First-principles data

crystal & space group & experiment & method & result \\
\hline
AlTa4Se8 & F-43m & - & r2SCAN & density of states at the Fermi level with spin-orbit coupling 0.57 per eV per atom \\
Sr$_7$O(BO$_3$)$_4$ & C2/c & - & r2SCAN & ⟨q$_{Bader}$⟩(Sr) 1.62 e; ⟨q$_{Bader}$⟩(B) 2.37 e; ⟨q$_{Bader}$⟩(O) -1.60 e \\
antifluorite Ca$_2$Sn & - & Ca2Sn (Pnma): density 3.47 g/cm³ (single crystal, 273 K) & r2SCAN & shear modulus 23.2 GPa; Young's modulus (Y) 56.5 GPa; Poisson's ratio (μ) 0.22; mass per unit volume 3.08 g cm⁻³; B 33.2 GPa; elastic anisotropy index Aᵁ 0.11 \\
BiF$_5$ (bismuth fluoride) & C2/c & - & HSE06 & calculated E$_g$^dir 4.27 eV; calculated band-gap energy (incl. SOC) 4.22 eV; calculated min. direct gap (incl. SOC) 4.30 eV \\
Ca$_3$Pt$_7$B$_2$ (calcium platinum boride) & R$\bar{3}$m & - & r2SCAN & d$_{NN}$(Pt–B) 2.16 Å; distance between nearest platinum atoms 2.73 Å; d$_{NN}$(Ca–Pt) 3.13 Å \\
HgSnGeO$_5$ & C2/c & - & r2SCAN & m*$_{DOS}$ (electrons) 0.29 m0; N$_c$ at 300 K 3.9e+18 cm⁻³; energy separation between the two lowest conduction bands 2.78 eV; hole eff. mass 5.5 m0; m*$_{DOS}$,h 12 m0; hole effective density of states (Nv) at 300 K 1e+21 cm⁻³ \\
Fe$_2$Ni$_5$Cu intermetallic & I4/mmm & - & r2SCAN & iron 3d density of states at the Fermi energy per eV per iron atom 0.39; nickel 3d density of states at the Fermi energy per eV per nickel atom 0.40; copper 3d density of states at the Fermi energy per eV per copper atom 0.16 \\
BaYCrO$_4$ (barium yttrium chromium oxide) & Pnma & - & r²SCAN+U & bulk modulus K 143 GPa \\
Ni$_9$AlSi$_2$ (nickel aluminum silicide) & P4/mmm & - & r2SCAN & 400–700 nm absorption cross section per volume of a sphere in water in the small-particle limit 16 μm²/μm³; 700–1350 nm absorption cross section per volume of a sphere in water in the small-particle limit 2.5 μm²/μm³ \\
ZrCuGa intermetallic & P6$_3$/mmc & - & r2SCAN & ΔH$_f$ -0.5 eV atom⁻¹ \\
Li2ScIO6 & R3 & - & r²SCAN+SOC & spin-splitting energy ΔE (VB) 2 meV; conduction-band spin splitting 0.00 meV \\
Ta$_2$Al$_3$ intermetallic & Fdd2 & - & r2SCAN & tantalum 5d density of states at the Fermi energy per eV per tantalum atom 0.96; aluminum 3p density of states at the Fermi energy per eV per aluminum atom 0.15 \\